Formula; Space group; Functional; Bulk modulus [GPa]
C4SiTaTi6; #187; PET-MAD-S 1.6 (machine-learned potential); 175
InOPb3; #221; HSE06 hybrid DFT; 58
Mo6Ta2W; #162; PET-OMat-S (machine-learned potential); 244
Al4AsNPSb; #82; GGA-PBEsol; 91
Ag3In2Ge; P6/mmm; HSE06 hybrid DFT; 64
Ag2InZn; #119; MACE-MPA-0 (machine-learned potential); 66
AsGa5N2PSb; #8; r2SCAN meta-GGA; 86
CCsNO; #160; SevenNet-0 (machine-learned potential); 16